cubic LuPb3 in Pm-3m, cubic by r²SCAN => intensity reflection coefficient at 450 nm 67 %, intensity reflection coefficient at 550 nm 71 %, intensity reflection coefficient at 633 nm 74 %, intensity reflection coefficient at 650 nm 74 %
TlCrIrO6 in P312 by r²SCAN => calculated E_g (with SOC) 0.00 eV
monoclinic Sr2Pt2Ge in C2/c, monoclinic by r²SCAN => abs. cross section per particle volume (small sphere in water, 400–700 nm) 20 μm²/μm³, abs. cross section per particle volume (small sphere in water, 700–1350 nm) 4.8 μm²/μm³
rhombohedral SrCa2Zn2Ga2 in R-3m, rhombohedral by r²SCAN => Im ε_inter at ħω = 3 eV 9.7, Im ε_inter at ħω = 5 eV 4.9
triclinic C8H14NO7V in P-1, triclinic by r2SCAN+rVV10 => electron effective mass for density of states calculations 30 m_e, effective density of states for electrons at T = 300 K 4.1e+21 cm^-3, energy difference between the first and second conduction bands 0.01 eV, m_h* 42 m_e, hole density-of-states effective mass 15 m_e, VB effective density of states at 300 K 1.5e+21 cm^-3
BaCu2(AsO4)2 in P-1 by r²SCAN => elastic tensor component C45 5.1 GPa, elastic tensor component C46 4.3 GPa, elastic tensor component C56 1.2 GPa
Y2NiIrGa4 in Amm2 by r²SCAN => E_form -0.77 eV atom⁻¹
orthorhombic CuMg2F6 in Cmce, orthorhombic by r²SCAN => electron effective mass for density of states calculations 32 m_e, effective density of states for electrons at T = 300 K 4.6e+21 cm^-3, energy separation to the next conduction band of the same spin 0.00 eV, energy of the opposite-spin conduction band minimum above the CBM 3.06 eV, m_h* 25 m_e, hole density-of-states effective mass 11 m_e